Calculated properties

Within DFT (PBEsol), Li4CrFe3O8 (P2/m) is found to have a density of electronic states g(E) within roughly 0.4 eV on either side of the Fermi level of 0.513 states/eV per atom, a spin polarization P close to the Fermi level of -64.23 % and a max. atomic spin moment m$_s$ of 2.573 Bohr magnetons.